Task: estimate the r²SCAN+rVV10 result for Rb3NaCe2S6 (C2/m).
Answer: electric field gradient V_zz at Na 0.42 ×10²¹ V/m², electric field gradient asymmetry η at the sodium nucleus 0.35, magnitude of the Na quadrupole coupling constant 1.06 MHz, highest Na NQR frequency 0.543 MHz, electric field gradient V_zz at Ce 5.26 ×10²¹ V/m² and electric field gradient asymmetry η at the cerium nucleus 0.09

Task: estimate the r²SCAN+rVV10 result for C14H10BrN3O3S (No. 2).
Answer: electric field gradient V_zz at S 20.0 ×10²¹ V/m², electric field gradient asymmetry η at the sulfur nucleus 0.84, magnitude of the S quadrupole coupling constant 33.6 MHz, highest S NQR frequency 18.7 MHz, electric field gradient V_zz at Br 73.3 ×10²¹ V/m² and electric field gradient asymmetry η at the bromine nucleus 0.08

Task: estimate the r²SCAN result for Au2InMg4 (No. 166).
Answer: electric field gradient V_zz at In 0.44 ×10²¹ V/m², electric field gradient asymmetry η at the indium nucleus 0.00, magnitude of the In quadrupole coupling constant 8.22 MHz and highest In NQR frequency 1.37 MHz

Q: What does r²SCAN give for MgCrZn4 (F-43m)?
A: The electric field gradient V_zz at Mg is 0.00 ×10²¹ V/m², the electric field gradient V_zz at Cr is 0.00 ×10²¹ V/m², the electric field gradient V_zz at Zn is -1.37 ×10²¹ V/m², the electric field gradient asymmetry η at the zinc nucleus is 0.00, the magnitude of the Zn quadrupole coupling constant is 4.04 MHz and the highest Zn NQR frequency is 1.21 MHz.

Q: What does r²SCAN+rVV10 give for Br3NaTl (No. 15)?
A: The electric field gradient V_zz at Na is 0.72 ×10²¹ V/m², the electric field gradient asymmetry η at the sodium nucleus is 0.53, the magnitude of the Na quadrupole coupling constant is 1.82 MHz and the highest Na NQR frequency is 0.952 MHz.

Task: estimate the r²SCAN result for Ti5FeCo4 (P4/mmm).
Answer: electric field gradient V_zz at Fe 0.52 ×10²¹ V/m² and electric field gradient asymmetry η at the iron nucleus 0.00

Task: estimate the r²SCAN+rVV10 result for chalcopyrite cadmium germanium diarsenide.
Answer: electric field gradient V_zz at Cd 4.58 ×10²¹ V/m², electric field gradient asymmetry η at the cadmium nucleus 0.00, electric field gradient V_zz at Ge 0.32 ×10²¹ V/m², electric field gradient asymmetry η at the germanium nucleus 0.00, magnitude of the Ge quadrupole coupling constant 1.53 MHz and highest Ge NQR frequency 0.254 MHz

Q: What does r²SCAN give for LuAlO3 (Imma)?
A: The electric field gradient V_zz at Lu is -19.6 ×10²¹ V/m², the electric field gradient asymmetry η at the lutetium nucleus is 0.57, the magnitude of the Lu quadrupole coupling constant is 1655 MHz, the highest Lu NQR frequency is 343 MHz, the electric field gradient V_zz at Al is 0.62 ×10²¹ V/m² and the electric field gradient asymmetry η at the aluminum nucleus is 0.72.